DFT results

Ni₅InTe₂ (I4/mmm) was studied in DFT-r2SCAN (remark: the magnetic order is undecided), where its magnetization M equals 0.00 μ_B/atom.
Ta₂Os₄IrGeB₂ (P4/mbm) was studied in DFT-r2SCAN, where its magnetization M equals 0.00 μ_B/atom.